Simulation summary

- F-terminated bixbyite In₂O₃(111) (3.4 F nm⁻²), reaction In* + 3 F* + 3 Hhfac(g) → In vacancy + In(hfac)3(g) + 3 HF(g) at a top In atom (originally bonded to 3 O and 3 F), cell area 1.78 nm²: ωB97M-V//r2SCAN+rVV10 (remark: r2SCAN+rVV10 missed its lab check on which materials etch) energy of the overall reaction per atom removed 4.62 eV
- fluorinated (110) face of rutile-phase SnO₂ carrying 9.3 fluorine atoms per square nanometer, reaction Sn* + 4 F* + 3 SiH4(g) → Sn vacancy + SnH3F(g) + 3 SiH3F(g) at a top Sn atom (originally bonded to 5 O and 1 F), cell area 1.29 nm²: RPBE//r2SCAN+rVV10 (remark: r2SCAN+rVV10 missed its lab check on which materials etch; sensitive to the slab's thickness) energy of the overall reaction per atom removed 0.56 eV
- LiF(100), reaction Li* + F* + C2H6(g) → Li vacancy + Li(C2H5)(g) + HF(g) at a top Li atom (originally bonded to 5 F), 1.18 nm² cell: HSE06-D3(BJ)//r2SCAN+rVV10 (remark: r2SCAN+rVV10 missed its lab check on which materials etch) energy of the overall reaction per atom removed 6.98 eV
- bare (0001) surface of α-Al₂O₃, reaction Al* + 3 HCl(g) + 2 PMe3(g) → Al vacancy holding 3 H + AlCl3(PMe3)2(g) at a top Al atom (originally bonded to 3 O), cell area 1.37 nm²: rev-vdW-DF2//r2SCAN+rVV10 (remark: not checked against measurements) energy of the overall reaction per atom removed -3.48 eV